Calculated properties

Compound, Space group, System, Functional, Remark, Result, measured
O3 Sn1 Sr1, R-3, -1% uniaxial deformation along [0001], rigid-ion Morse (force field), -, elastic strain energy 0.570 meV atom⁻¹; tension-positive uniaxial stress -1.249 GPa, -
O6 Sn2 Ti1 Zr1, P4mm, -, MACE-MPA-0 (machine-learned potential), doubtful: it relaxed to a cell whose proportions differ from the given one's by over 8%, ΔE relative to P4/mmm -127.3 meV atom⁻¹, -
thortveitite-type Cd2As2O7, C2/m, -2.4% uniaxial strain along [001], DFT (PBEsol), -, calculated smallest valence-to-conduction band gap at the same k-point 2.021 eV, -
rutile HfO2, P42/mnm, -, DFT (PBEsol), -, crystal density 9.335 g cm⁻³; average nearest-neighbor distance ⟨dNN⟩ 2.084 Å; length of lattice vector a 4.830 Å; lattice parameter c 3.210 Å; minimum Hf–neighbor distance d_min 2.084 Å, HfO2 (phase not stated): density = 10.108 g/cm³ (X-ray diffraction)
Cl2 F4 Rb2 W1, P4/mmm, -, DFT (PBE), -, average DOS within approximately ±0.2 eV of the Fermi level 0.908 states/eV per atom, -
Mg1 O6 Zn5, P3m1, "(10-10) biaxial strain, ε = +1.6%", HSE06@PBE, -, calculated smallest valence-to-conduction band gap at the same k-point 2.579 eV, -
Pt, Fm-3m, -, DFT (PBE), -, average DOS within approximately ±0.2 eV of the Fermi level 1.908 states/eV per atom; average vF 4.035 10⁵ m/s; G_Hill 53.18 GPa; VRH Young's modulus 148.8 GPa; elastic stiffness c11 301.6 GPa; elastic stiffness c12 218.4 GPa, "shear modulus = 61 GPa (polycrystal, 291 K, pure, cast), Young's modulus = 172 GPa (in tension), C11 = 347 GPa (fcc), C12 = 251 GPa (fcc)"
Ag1 As1 Li2, Cmcm, lattice fixed to that of Li2AgSb, DFT (PBE), -, me* 0.19 m₀, -
W2Se3S, Cm, +3% biaxial strain in the (100) plane, optB88-vdW, -, average volume per atom 22 Å^3/atom, -
rock-salt HfB, Fm-3m, -, DFT-LDA, without LO-TO splitting, highest Γ-point phonon frequency 474 cm⁻¹, -
Ga1 Sb1, P4/nmm, -, r2SCAN meta-GGA, -, average DOS within approximately ±0.2 eV of the Fermi level 0.465 states/eV per atom; average vF 8.961 10⁵ m/s, -
Ta6CN5, P2/m, at 6 GPa, DFT (PBEsol), -, length of lattice vector a 5.334 Å; length of lattice vector b 3.098 Å; lattice parameter c 7.538 Å; crystal density 15.56 g cm⁻³; average nearest-neighbor distance ⟨dNN⟩ 2.163 Å; minimum distance from N to its nearest neighbors 2.167 Å, -